Calculated properties

V_O+N near the SiO$_{2}$/4H-SiC polar-face interfaces, 0.9 Å into the amorphous SiO2 from interface 1, the Si face, (0001), of 4H-SiC against SiO2 | TASK (remark: one site in one model; one charge is only metastable; its rebonding leaves an atom further out short of a bond; the same calculation in HSE06 missed its lab check) | +2/+1 CTL referenced to the 4H-SiC VBM: -0.53 eV | +1/0 CTL referenced to the 4H-SiC VBM: -0.72 eV